substitutional Ta at the Si site 0.4 Å below the Sc-terminated ScSi(010) surface, lattice parameters c < a < b; rev-vdW-DF2; height of Ta above the clean surface's top atoms 0.03 Å; displacement of Ta from the lattice site 0.42 Å; distance from Ta to the nearest Si 2.64 Å; distance from Ta to the nearest Sc 2.75 Å; Bader charge of Ta -0.78 e; largest displacement of a host atom 0.15 Å